Computed values

α-AlF3(01-12) with one added AlF3 unit, reaction Al(NH3)2* + 3 F* → AlF3(NH3)2(g) at the added Al atom (originally bonded to 5 F), 1.92 nm² cell; RPBE//r2SCAN+rVV10 (remark: not checked against measurements; a state may be metastable); energy to desorb the etch product 1.70 eV
gaseous Co(MeCp)2, name: bis(methylcyclopentadienyl)cobalt; PBE0-D3(BJ)//ωB97X-D3(BJ); E_el(quartet) − E_el(doublet) 0.23 eV
amorphous SiO2 with a surface OH density of 4.1 nm⁻², Cl atom (in Cl2HSi; bonded to Si; one of 2 alike) of the adsorbed product of the step O-H* + SiHCl3 → O-SiHCl2* + HCl, surface coverage 0.69 nm⁻²; r2SCAN ΔSCF on r2SCAN+rVV10 geometries (remark: not checked against measurements; one small patch, and a learned potential made the glass; the surface is metastable, as it has a lower form; the product may have lower forms); Cl 2p3/2 CLS vs. Si-bonded Cl in gas-phase SiHCl3 -0.45 eV; initial-state part of BE(Cl 2p3/2) − BE(2p3/2 of Si-bonded Cl in SiHCl3 gas) 0.17 eV; final-state relaxation contribution to the Cl 2p3/2 chemical shift from chlorine bonded to silicon in the free SiHCl3 molecule -0.62 eV
reaction CH2=CHCN(g) + e⁻ → CHCHCN(g) + H⁻(g), parent molecule: acrylonitrile; ωB97M-V//ωB97X-D3(BJ) (remark: not checked against measurements); 0 K thermochemical threshold energy 4.08 eV